subsurface interstitial N under the Si-terminated tetragonal WSi2(112) surface, the most weakly bound atom of an adsorbed layer of 9.7 N atoms/nm² (8 per cell), with the others left on the surface, most stable site up to 2.15 Å deep; RPBE on rescaled rev-vdW-DF2 geometries (remark: the same calculation in rev-vdW-DF2 missed its lab check on pure metals; the layer reconstructs the surface, and other reconstructions may be lower; reference state: metastable, as a structure with one of the layer's atoms under the surface lies lower); energy difference ΔE with respect to N at the surface adsorption site 0.42 eV